First-principles data

Crystal  System  Functional  Remark  Bond length Mo-H [Å]  Bond length Mo-O [Å]  Shortest bond length Mo-Mo [Å]  Longest bond length Mo-Mo [Å]
O-covered Mo(110) (0.50 ML, threefold sites, 2×1)  surface Mo atom (bonded to H, O and 10 Mo; 1.2 Å below the adsorbate-free surface's top heavy atom) beside reacted MeSH (split into CH3S (on Mo) and H (on Mo)), adsorbed at an areal density of 0.89/nm²  r2SCAN+rVV10  other products may be lower  1.99  2.04  2.60  3.20